First-principles data

Calculations on S substitution for Si at the Σ11 (113)[1-10] symmetric tilt GB in fluorite NiSi2 (solute at the Si site with the most free volume, 1 atom per 0.72 nm²) with r2SCAN meta-GGA (remark: not checked against measurements) yield a segregation energy from a substitutional site in bulk NiSi2 (negative if bound) of -1.67 eV.
Calculations on Si substituting for Ni at the metastable form of the coincidence interface of Si-terminated NiSi2(111) with O-terminated α-quartz SiO2(0001) (0.88 nm² per antisite atom, 7:4 surface unit cells, rotation angle 19.1°, misfit strains of 2.4% and 2.4% taken up by SiO2) with r2SCAN meta-GGA (remark: not checked against measurements; an idealized interface, with no sites tried inside the SiO2; the partner has distorted; the clean interface may be only metastable) yield a segregation energy from a substitutional site in bulk NiSi2 (negative if bound) (most stable site) of -2.88 eV.